{"compound": "cubic La12Ni6Zn", "space_group": "Im-3", "method": "r²SCAN", "volumetric mass density [g/cc]": 6.61, "energy relative to competing phases [meV per atom]": -2, "E_coh [eV atom⁻¹]": 4.26, "total DOS at the Fermi energy [per eV per atom]": 0.90}
{"compound": "rhombohedral Sr6Nb7O21", "space_group": "R-3", "method": "r²SCAN", "modulus of elasticity in shear [GPa]": 100, "Young's modulus E [GPa]": 256}